PBEsol gives Zr4C3O (Cmmm, orthorhombic) a ΔH_f of -1.46 eV/atom. HSE06 predicts that TaW2B6 (R-3m, rhombohedral) has a ΔH_f of -0.29 eV/atom. MACE-MPA-0 (machine-learned potential) gives ScIn2Ga2N5 (R3m, rhombohedral) a ΔH_f of -0.44 eV/atom. PET-OMat-S (machine-learned potential) predicts that LaCuTe (P4/nmm, tetragonal) has a ΔH_f of -0.76 eV/atom.